Computed values

| Formula | Symmetry | Case | Theory | Remark | Relative energy vs. the Cmcm polymorph [meV/atom] |
|---|---|---|---|---|---|
| β-tin Si | I41/amd | - | LDA | doubtful: it includes the strain energy of another functional's geometry | 109.8 |
| rock-salt germanium(II) sulfide | No. 225 | - | rev-vdW-DF2 | - | 5.76 |
| CuSe | P4/nmm | - | PET-OMAD-S (machine-learned potential) | doubtful: it includes the strain energy of another functional's geometry | 23.51 |
| MoO3-II | P21/m | - | rev-vdW-DF2 | - | -17.29 |
| BaWO4 | I41/amd | - | PBEsol | - | -27.22 |
| SiO2 | P6222 | - | r2SCAN | doubtful: it includes the strain energy of another functional's geometry | -12.66 |
| Ge2Si | I4/mmm | - | rVV10 | doubtful: it includes the strain energy of another functional's geometry | 438.2 |
| barium monogermanide | No. 194 | initialized in the NiAs-type phase | PET-OMAD-S (machine-learned potential) | - | 531.1 |